Calculated properties

HSE06 gives LiV3O8 [P21/m] a calculated band gap of 2.97 eV.

HSE06 predicts that AgBSe2 [I-42d] has a calculated least direct gap of 2.62 eV and a calculated band gap with spin-orbit coupling of 2.58 eV.

r2SCAN+rVV10 gives α-Mg2V2O7 [P21/c] a net moment of 0.00 μB per atom.

optB86b-vdW predicts that Cs2 Se3 [#36] has a net moment of 0.00 μB per atom.